Simulation summary

| formula | symmetry | case | method | remark | result | expt. |
|---|---|---|---|---|---|---|
| Cs2InAlCl6 | Fm-3m | - | HSE06 | - | calculated band gap 3.44 eV | - |
| Pd | Fm-3m | (001) surface, 5.9 Å film | PET-MAD-S 1.6 (machine-learned potential) | - | surface energy 1.76 J/m2 | Pd (fcc, Fm-3m): mean surface energy 2.1 J/m² |
| hexagonal trisodium phosphide | - | (0001)-oriented surface, 13.2 Å thin film | PBEsol | - | surface energy 0.35 J/m2 | - |
| tetragonal Mg₂SnSiN₄ | I4̄ | neutral silicon antisite on the magnesium site (site 2 of 2), 40-atom supercell | PBEsol | doubtful | net spin moment of the cell 0.380 μB; largest spin moment on one atom 0.021 μB | - |